DFT results

With r2SCAN, we obtain for HfPdAu$_{6}$ (space group C2) an average volume per atom of 17 Å^3/atom.
With r²SCAN+rVV10, we obtain for Ge4Sb2S7 (space group R-3m) (-1% uniaxial strain along [1-100]) a lattice parameter along the a axis of 3.807 Å, a unit-cell parameter c of 65.44 Å, a D$_{calc}$ of 4.572 g/cm^3, an average nearest-neighbour interatomic distance of 2.654 Å, a smallest first-neighbour distance of germanium of 2.655 Å and a longest Ge bond length in the first coordination shell of 2.715 Å.